## missing oxygen atom near the interface of o-HfO2(100) on a-SiO2, orthorhombic HfO2, 3.0 Å from interface 1, Hf CN = 4
TASK results
remark: one site in one model; a metastable level in HSE06; the same calculation in HSE06 missed its lab check
E(0/-1) − E_v, orthorhombic HfO2: 5.08 eV
E(-1/-2) − E_v, orthorhombic HfO2: 4.88 eV